Simulation summary

r²SCAN+rVV10 predicts that amorphous B42Si29H16N13 at 2.162 g/cm³ (remark: a learned potential made the glass) has an amorphous limit of thermal conductivity (Cahill–Pohl) at 300 K of 1.5 W/m·K, a Cahill minimum lattice thermal conductivity κ_min at high temperature of 2.1 W/m·K, a longitudinal sound velocity of 8.79 km s⁻¹ and a shear wave speed of 5.20 km s⁻¹.

r²SCAN+rVV10 predicts that amorphous Zr17Si11.7Hf4.7O66.7 (remark: a learned potential made the glass) has an amorphous limit of thermal conductivity (Cahill–Pohl) at 300 K of 1.0 W/m·K, a Cahill minimum lattice thermal conductivity κ_min at high temperature of 1.1 W/m·K, a longitudinal sound velocity of 5.35 km s⁻¹ and a shear wave speed of 2.89 km s⁻¹.

r²SCAN+rVV10 gives amorphous BN (mass density 2.735 g cm⁻³) (remark: a learned potential made the glass) an amorphous limit of thermal conductivity (Cahill–Pohl) at 300 K of 1.9 W/m·K, a Cahill minimum lattice thermal conductivity κ_min at high temperature of 3.8 W/m·K, a longitudinal sound velocity of 12.1 km s⁻¹ and a shear wave speed of 7.11 km s⁻¹.

r²SCAN+rVV10 predicts that amorphous La75Mg25 oxynitride with 13% N (remark: a learned potential made the glass) has an amorphous limit of thermal conductivity (Cahill–Pohl) at 300 K of 0.74 W/m·K, a Cahill minimum lattice thermal conductivity κ_min at high temperature of 0.81 W/m·K, a longitudinal sound velocity of 4.69 km s⁻¹ and a shear wave speed of 2.37 km s⁻¹.

r²SCAN+rVV10 predicts that amorphous Al16Si13.7Ba9.4O60.9 (remark: a learned potential made the glass) has an amorphous limit of thermal conductivity (Cahill–Pohl) at 300 K of 0.88 W/m·K, a Cahill minimum lattice thermal conductivity κ_min at high temperature of 0.97 W/m·K, a longitudinal sound velocity of 5.00 km s⁻¹ and a shear wave speed of 2.75 km s⁻¹.

r²SCAN+rVV10 gives amorphous Hf11.7Zr9Mg8.6Al8.3O62.4 (remark: a learned potential made the glass) an amorphous limit of thermal conductivity (Cahill–Pohl) at 300 K of 1.1 W/m·K, a Cahill minimum lattice thermal conductivity κ_min at high temperature of 1.2 W/m·K, a longitudinal sound velocity of 5.67 km s⁻¹ and a shear wave speed of 2.97 km s⁻¹.

r²SCAN+rVV10 predicts that amorphous Ti22.7Nb6.3Bi4O67.1 (remark: a learned potential made the glass) has an amorphous limit of thermal conductivity (Cahill–Pohl) at 300 K of 1.0 W/m·K, a Cahill minimum lattice thermal conductivity κ_min at high temperature of 1.2 W/m·K, a longitudinal sound velocity of 5.49 km s⁻¹ and a shear wave speed of 2.91 km s⁻¹.

r²SCAN+rVV10 gives amorphous In45Sn40W15 oxide (remark: a learned potential made the glass) an amorphous limit of thermal conductivity (Cahill–Pohl) at 300 K of 0.85 W/m·K, a Cahill minimum lattice thermal conductivity κ_min at high temperature of 0.93 W/m·K, a longitudinal sound velocity of 4.62 km s⁻¹ and a shear wave speed of 2.35 km s⁻¹.